PN4H8Cl (space group Pbcn) by r²SCAN + SOC → valence-band spin splitting Δ_v 0.00 meV, valence-band spin-splitting constant 0.00 eV Å, CB spin splitting 0.00 meV, k-linear conduction-band spin-splitting coefficient 0.00 eV Å
triclinic RuP3 (space group P-1) by r²SCAN + SOC → valence-band spin splitting Δ_v 0.00 meV, valence-band spin-splitting constant 0.00 eV Å, CB spin splitting 0.00 meV, k-linear conduction-band spin-splitting coefficient 0.00 eV Å
hexagonal RaGa(BO3)F2 (space group P63/m) by r²SCAN + SOC → valence-band spin splitting Δ_v 0.00 meV, valence-band spin-splitting constant 0.00 eV Å, CB spin splitting 0.00 meV, k-linear conduction-band spin-splitting coefficient 0.00 eV Å
monoclinic CsCeF5 (space group P21/c) by r²SCAN + SOC → valence-band spin splitting Δ_v 0.00 meV, valence-band spin-splitting constant 0.00 eV Å, CB spin splitting 0.00 meV, k-linear conduction-band spin-splitting coefficient 0.00 eV Å